compound & space group & case & theory & ionisation energy [eV] \\
\hline
BaSrMnWO6(100) surface & F-43m & outermost layer O, subsurface BaSr, from the bulk band edges & hybrid DFT (HSE06) & 3.85 \\
Hf7ZrO16(101) surface & I-4m2 & outermost layer 2 O, subsurface 2 O and Hf3Zr, from the bulk band edges & DFT (r2SCAN) & 7.52 \\